First-principles data

amorphous InGaZnO4 surface with 6.9 OH groups per nm², band of the O-H stretch of hydrogen-bonded OH bonded to Ga and In (the lower in wavenumber of 2 such; one mode per cell) at the reacting site before the step O-H* + O-SiH2(NEt2)* → (O)2SiH2* + HNEt2 (earlier: SiH2(NEt2)2 binds at O-H and loses NEt2 as HNEt2), slab model with a cell area of 1.2 nm²
functional: r²SCAN+rVV10
remark: such values missed their lab check in r2SCAN+rVV10; one small patch, and a learned potential made the glass; rough for a hydrogen-bonded group
anharmonicity-corrected wavenumber (Morse model): 2969 cm⁻¹

NbSi2 (No. 180), antimony-on-silicon substitution, chemical potentials bounded by the elemental phases or spontaneous vacancy formation, competing compounds not considered
functional: optB86b-vdW on r²SCAN geometries
remark: not checked against measurements
defect formation energy of dissolved Sb, Nb-rich chemical potentials, bulk Sb reference: 0.65 eV
defect formation energy of dissolved Sb, Si-rich chemical potentials, bulk Sb reference: 1.45 eV

the first transition state in the aqueous cleavage of the Si-N bond of SiF2-NH in the ring SiF2NH(SiH2NH)2 (a cluster model of silicon nitride) by water (helped by H3PO4), 3 further explicit waters, etchant at 1 mol/L, associative path; at this point: Si-O forms
functional: ωB97M-V/SMD//B3LYP-D4
remark: the vibrations don't confirm a saddle
WBI(Si–N_leaving): 0.76
q_IAO(central Si): 1.93 e
intrinsic atomic orbital (IAO) charge of the departing nitrogen: -1.19 e
Wiberg index of the developing Si···O bond: 0.12

adsorbate-free MgO(100), ordered monolayer of the amine C12H27N (R-NH2 → RNH2*, R = dodecyl), grafting density 4.55 molecules/nm², 2 per simulation cell
functional: rev-vdW-DF2
remark: this kind of calculation missed its lab check; such tilts were far too large
mean tilt angle θ of the tails relative to the surface normal: 39 °

amorphous multicomponent oxide with In, Ga and Zn cations in a mole ratio of 1:1:4, In atom (bonded to 5 O at 2.03 to 2.48 Å), non-defective cell, melt-quench realization 6
functional: HSE06 on r²SCAN geometries
remark: such values missed their lab check, which had only other elements; a learned potential made the glass
¹¹⁵In NQCC (C_Q): -286 MHz

gaseous CH3CO, name: acetyl radical
functional: binary-encounter-Bethe (BEB) theory on G0W0 levels//ωB97X-D3(BJ)
remark: not checked against measurements
total ionization cross section at an incident electron energy of 70 eV: 6.12 Å²
total ionization cross section at an incident electron energy of 100 eV: 6.14 Å²
total ionization cross section at an incident electron energy of 200 eV: 5.07 Å²
total ionization cross section at an incident electron energy of 500 eV: 3.07 Å²
total ionization cross section at an incident electron energy of 1000 eV: 1.89 Å²

gaseous HfCpBr, name: bromo(cyclopentadienyl)hafnium
functional: binary-encounter-Bethe (BEB) theory on G0W0 levels//ωB97X-D3(BJ)
remark: not checked against measurements; a ground state's spin is unsure; spin-contaminated
total ionization cross section at an incident electron energy of 8 eV: 0.708 Å²
total ionization cross section at an incident electron energy of 10 eV: 1.67 Å²
total ionization cross section at an incident electron energy of 12 eV: 3.53 Å²
total ionization cross section at an incident electron energy of 15 eV: 6.63 Å²
total ionization cross section at an incident electron energy of 20 eV: 11.4 Å²
total ionization cross section at an incident electron energy of 30 eV: 17.5 Å²

beta-Ga2O3, lithium–tin defect pair (Li_Ga–Sn_Ga), charge 0, spin 1/2, on the Ga site with 6 O at a mean 2.00 Å and the Ga site with 6 O at a mean 2.00 Å, about C1 symmetry, nucleus: O with 2 Ga at 1.80 Å and 1 Li at 1.97 Å, 2.91 Å from the atom with the most spin
functional: DD-PBE0 on HSE06 geometries
Fermi contact hyperfine coupling a_iso of ¹⁷O: -8.86 MHz
anisotropic ¹⁷O hyperfine coupling constant b (A∥ = a + 2b): -5.52 MHz
¹⁷O NQCC: 5.77 MHz
spin density integrated over the atom's Voronoi cell: 0.030 electrons

amorphous multicomponent oxide with In, Ga and Zn cations in a mole ratio of 3:1:1, In atom (bonded to 5 O at 2.03 to 2.35 Å), non-defective cell, melt-quench realization 8
functional: r2SCAN
remark: such values missed their lab check, which had only other elements; a learned potential made the glass
¹¹⁵In NQCC (C_Q): 291 MHz
asymmetry parameter η of the electric field gradient tensor: 0.74

hydroxylated anatase TiO2(001), with 4.7 terminal OH per nm², reaction O-H* + AlCl3 → O-AlCl2* + HCl (first ligand exchange), 1.28 nm² cell
functional: transition-state theory on RPBE//r²SCAN+rVV10
remark: r2SCAN+rVV10 missed its lab check on barriers; this method's largest rise lies between other states
log10 k (s⁻¹) for barrier crossing from the adsorbed state, 100 °C: -0.7
log10 k (s⁻¹) for barrier crossing from the adsorbed state, 200 °C: 2.0
log10 k (s⁻¹) for barrier crossing from the adsorbed state, 300 °C: 3.9
log10 k (s⁻¹) for barrier crossing from the adsorbed state, 400 °C: 5.1

amorphous multicomponent oxide with In, Ga and Zn cations in a mole ratio of 1:3:6, Zn atom (bonded to 4 O; 3.66 Å from the defect) at an O vacancy holding one H (charge -1; as H on metal; the missing O was bonded to 1 Ga and 3 Zn; nearest metals Zn at 1.5 Å, Ga at 1.7 Å, Zn at 2.0 Å, Zn at 2.3 Å and Ga at 3.4 Å)
functional: LAK on r²SCAN geometries
remark: such values missed their lab check; a learned potential made the glass; metals trap two of the electrons, and in HSE06 such forms are almost never as stable as charge +1; the sign means little, as η is near 1
⁶⁷Zn NQCC (C_Q): 21.3 MHz

Cl impurity at the Σ9 (114)[1-10] symmetric tilt grain boundary in body-centered cubic W, 1 solute atom per 0.85 nm²
functional: RPBE
remark: the same calculation in r2SCAN missed its lab check
segregation energy at the most stable site, relative to a substitutional site in bulk W (negative = favorable segregation): -2.73 eV

hexagonal La2O3, nitrogen–silicon defect pair (N_O–Si_La), net charge -2, on the oxygen lattice site with 6 O–La bonds of 2.73 Å
functional: r2SCAN
⟨q_Bader⟩ over 2 O atoms at 1.9 Å from the defect centre: -1.54 e
net atomic charge from Bader analysis for one La atom 3.0 Å from the center of the defect: 2.04 e
⟨q_Bader⟩ over 3 La atoms at 3.1 Å from the defect centre: 2.04 e
net atomic charge from Bader analysis for one O atom 3.5 Å from the center of the defect: -1.41 e
net atomic charge from Bader analysis for one O atom 3.6 Å from the center of the defect: -1.40 e
⟨q_Bader⟩ over 2 O atoms at 3.8 Å from the defect centre: -1.35 e

hydroxylated (-111) face of monoclinic-phase ZrO2 bearing 4.5 bridging OH groups per square nanometer, C atom (bonded to 3 H and C) of intact adsorbed Si(nPr)(OMe)3, adsorbed at a surface density of 0.75 × 10¹⁴ per cm²
functional: HSE06 ΔSCF on r²SCAN+rVV10 geometries
remark: its lab check passed, but had no case like this; a bond of the surface opens
C 1s core ionization energy (relative to the vacuum level of the surface with no adsorbate, calibrated using one experimental peak): 290.36 eV

Q³ α-cristobalite SiO2(101) surface (4.9 SiOH nm⁻²), band of the umbrella of CH3 bonded to Si (3 modes per cell) at the reacting site before the step O-SiMe3* + [AlMe2(OiPr)]2 → O-Al2Me3(OiPr)2* + SiMe4 (earlier: SiMe3(NMe2) binds at O-H and loses NMe2 as HNMe2), slab model with a cell area of 1.6 nm²
functional: r²SCAN+rVV10
remark: such values missed their lab check in r2SCAN+rVV10
intensity-weighted band centre (harmonic): 1272 cm⁻¹
harmonic vibrational frequency upon H-to-D isotopic substitution: 1013 cm⁻¹

the reaction CO* → C* + O* on Mo(110) precovered with 6.2 I per nm², 1.12 nm² cell
functional: harmonic transition-state theory on optB88-vdW//rev-vdW-DF2
remark: the same calculation in rev-vdW-DF2 missed its lab check on clean surfaces' barriers; the barrier may be too high, as the path starts above the reactants' lowest state; any barrier to entering the layer is left out
log10 of the reactive sticking probability at 300 °C, assuming no blocking by the layer: -0.6

an extra Ru atom in amorphous MgAl2O4, charge 0, mean over cells' lowest sites
functional: r2SCAN
remark: this method missed its lab check; a learned potential made the glass
shortest interatomic distance from Ru: 2.10 Å

threefold-coordinated Ge (three Ge neighbours) with added OH, close to the interface of GeO2 on Ge(001), 1.4 Å from interface 2 on the Ge side
functional: r2SCAN
remark: one site in one model; shallow levels aren't counted; a lower structure may be missing; the passivant also bonds to other atoms; its depth differs with its charge
defect charge stable across the Ge bandgap: 0.00 e

initially bare cubic TaN(100), then modified (N replaced by 3 Cl: 5.2 per nm²), recoil ejection of Cl from the surface, 5.059 eV Cl recoil perpendicular to and away from the surface, outermost site, 4 Cl–Ta surface bonds, cell area 0.77 nm², 0 K, one run
functional: r²SCAN molecular dynamics
remark: the fragment may still share charge with the slab where its flight was stopped
potential energy change at 10 fs: 0.53 eV
potential energy change at 21.41 fs: 1.49 eV
potential energy change at 34.43 fs: 2.37 eV
potential energy change at 46.85 fs: 2.94 eV
potential energy change at 63.48 fs: 3.41 eV
potential energy change at 80.32 fs: 3.66 eV

Ti on Si's site near the interface of pseudomorphic Si0.75Ge0.25 on Si(001), 2.1 Å into the Si0.75Ge0.25 from interface 1, site bonded to 4 Si
functional: r2SCAN
remark: one site in one model
U_eff = E(q+1) + E(q−1) − 2E(q) at q = 0: 1.20 eV

the reactant complex of the gas-phase abstraction Al(CH3)3 + Br → Al(CH2)(CH3)2 + HBr, doublet
functional: PBE0-D3(BJ)//ωB97X-D3(BJ)
remark: not checked against measurements
enthalpy change from the free reactants at 298 K: -139.3 kJ mol⁻¹

fluorinated wurtzite ZnO(10-10) slab, 11.9 F per nm², N atom (bonded to 2 H and C, and to Zn of the surface; donating an H bond to F) of intact adsorbed aniline, adsorbed at a surface density of 0.75 × 10¹⁴ per cm²
functional: r²SCAN+rVV10
remark: the surface is metastable, as it has a lower form; a bond of the surface opens
N–H bond length: 1.02 Å
N–C bond length: 1.45 Å
r(N_ads–Zn_surf): 2.03 Å
H-to-acceptor separation in the H bond donated to fluorine: 2.02 Å
height above the topmost non-hydrogen atom of the adsorbate-free surface: 1.4 Å

amorphous ZrF4, reaction Zr(NH3)* + NH3(g) → Zr(NH3)2* at a top Zr atom (originally bonded to 6 F), 1.39 nm² cell
functional: ωB97M-V//r²SCAN+rVV10
remark: not checked against measurements; one site of one small amorphous model
ΔE_rxn for the ligand-uptake step: -1.38 eV

step Rh(acac)(CO)2* → Rh(CH3C(O)CHC(CH2)O)(CO)2* + H* on the (211) surface of rhodium precovered with 5.6 CH3 species per square nanometre, 1.78 nm² cell, acac: acetylacetonate
functional: harmonic transition-state theory on RPBE//rev-vdW-DF2
remark: may be too fast, as any rise to the separated fragments isn't counted; the reactant is unbound in this method, so this means little
log10 of the rate constant of the forward reaction in s⁻¹ at 200 °C: 7.1
log10 of the rate constant of the forward reaction in s⁻¹ at 300 °C: 8.0
log10 of the rate constant of the forward reaction in s⁻¹ at 400 °C: 8.6

amorphous oxide of In and Ga in the atomic ratio 1:5, O atom (bonded to 3 Ga; 3.46 Å from the defect) at interstitial H (charge -1; as a hydroxyl; nearest metals Ga at 2.2 Å, Ga at 2.3 Å, Ga at 2.3 Å, Ga at 2.6 Å and Ga at 2.7 Å)
functional: HSE06 on r²SCAN geometries
remark: such values missed their lab check; a learned potential made the glass; metals trap two of the electrons, and in HSE06 such forms are almost never as stable as charge +1; includes a lasting rearrangement of the glass
C_Q(¹⁷O): 4.83 MHz

initially clean Co(0001) after adsorption of 19.0 H atoms per nm², in-plane supercell area: 0.63 nm2
functional: r²SCAN+rVV10
number of broken back bonds per cell: 0

yttrium and phosphorus co-doped tetragonal-phase HfO2 (P42/nmc), at 3.12% and 3.12% of cation sites, respectively, zero pressure, one Hf30YPO64 SQS
functional: r2SCAN
remark: not checked against measurements; the tetragonal cell has distorted in this method
pseudocubic short-axis length: 5.072 Å
intermediate edge length of the pseudocubic cell: 5.079 Å
max(apc, bpc, cpc): 5.202 Å

near-interface Ga dangling bond (three N neighbours) with an extra H, SiO2 on polar-face Al0.25Ga0.75N, interface 1: metal-face Al0.25Ga0.75N(0001)/SiO2, 0.6 Å into Al0.25Ga0.75N
functional: HISS
remark: one site in one model; shallow levels aren't counted; a lower structure may be missing; a form with H as a separate proton is probably lower
stable charge state q for EF anywhere in the Al0.25Ga0.75N band gap: 0.00 e

oxygen interstitial (O_i) in the vicinity of the monolayer WSe2/a-HfO2 interface, 0.2 Å into the monolayer WSe2 from interface 1, bonded to 1 Hf + 1 Se at charge 0, bonded to 3 Hf at charge -2
functional: HSE06+D3(BJ)
remark: one site in one model; the defect moves or rebonds away from this site; not converged with the cell's size; its depth differs with its charge; this method missed its lab check
U_eff = E(q+1) + E(q−1) − 2E(q) at q = -1: -2.44 eV

amorphous In-Ga oxide (In:Ga = 2:1), In atom (bonded to 6 O; 3.18 Å from the defect) at interstitial H (charge +1; as a hydroxyl; nearest metals In at 2.5 Å, In at 2.6 Å, In at 2.8 Å, Ga at 2.8 Å and In at 3.1 Å)
functional: LAK on r²SCAN geometries
remark: such values missed their lab check, which had only other elements; a learned potential made the glass
¹¹⁵In NQCC (C_Q): -203 MHz

association complex formed by RuHCl(CO)3 and SiH4 in the gas phase before they exchange ligands to yield RuH2(CO)3 and SiH3Cl, singlet spin state
functional: PBE0-D3(BJ)//ωB97X-D3(BJ)
remark: not checked against measurements
enthalpy change from the free reactants at 298 K: -46.9 kJ mol⁻¹

transfer of the cyclo[CCHCHCHCH] ligand from adsorbed Rh(cyclo[CCHCHCHCH])(C2H4)2 to the Al/Rh-terminated RhAl(110) surface to leave adsorbed Rh(C2H4)2
functional: harmonic transition-state theory on RPBE//rev-vdW-DF2
remark: an adsorbate's ring lies on the surface, and has nearly left its metal
log10 of the rate constant of the forward reaction in s⁻¹ at 200 °C: 10.7
log10 of the rate constant of the forward reaction in s⁻¹ at 300 °C: 11.2
log10 of the rate constant of the forward reaction in s⁻¹ at 400 °C: 11.5